r²SCAN gives the cubic TiNbRe2(211) surface (Fm-3m) a WF of 4.01 eV.
r2SCAN+rVV10 gives the orthorhombic PaZr2(061) surface (Cmcm) a WF of 3.99 eV.
r2SCAN+D4 gives the tetragonal Nb3Te2(001) surface (I4/mmm) a WF of 3.86 eV.
r²SCAN predicts that the orthorhombic SrPdIn2(112) surface (Cmcm) has a WF of 3.54 eV.
r²SCAN gives the orthorhombic Rh3Cd2Sn(010) surface (Cmmm) a WF of 4.45 eV.
r²SCAN predicts that the monoclinic Zr4Zn2S(20-3) surface (C2/m) has a WF of 3.77 eV.
r²SCAN gives the (170) surface of LaNi2Si (Cmcm) (no spin) a WF of 3.52 eV.
PBEsol predicts that the tetragonal Sc2S(001) surface (P4/nmm) has a WF of 3.64 eV.
r²SCAN predicts that the (10-13) surface of Ta5P6 (P63/mcm) has a WF of 4.64 eV.
r²SCAN predicts that the (105) surface of ZrCo2B2 (I4/mmm) (no spin) has a WF of 4.15 eV.
r2SCAN+rVV10 gives the hexagonal Sc5CuIn3(0001) surface (P6_3/mcm) a WF of 3.40 eV.
r²SCAN predicts that the monoclinic Fe2Co13(010) surface (C2/m) has a WF of 4.88 eV.
r2SCAN+rVV10 gives the (10-12) surface of CeAl2Ge2 (P-3m1) a WF of 4.08 eV.
r²SCAN predicts that the (001) surface of LaIrO4 (P21/c) has a WF of 4.22 eV.
r2SCAN+rVV10 predicts that the hexagonal Sc6ReSb2(10-10) surface (P-62m) has a WF of 3.25 eV.
r²SCAN predicts that the MAX-phase Cr2GaN(10-12) surface has a WF of 4.05 eV.
PBEsol gives the orthorhombic RuSb(111) surface (Pnma) a WF of 4.57 eV.
r²SCAN predicts that the tetragonal YZr4N4(110) surface (I4/m) has a WF of 2.52 eV.
r²SCAN gives the orthorhombic ZrMnIr(121) surface (Imma) a WF of 4.00 eV.
r²SCAN gives the monoclinic TaCo2B2(311) surface (C2/m) a WF of 4.54 eV.
r²SCAN gives the orthorhombic CoAl4(010) surface (Imma) (spin-restricted) a WF of 4.39 eV.
r²SCAN gives the (01-12) surface of Hf3Zr9O4 (R32) a WF of 3.13 eV.
PBEsol predicts that the (131) surface of Sc6Bi5Te (C2/m) has a WF of 4.00 eV.
r²SCAN predicts that the tetragonal BaIn4(103) surface (I4/mmm) has a WF of 3.84 eV.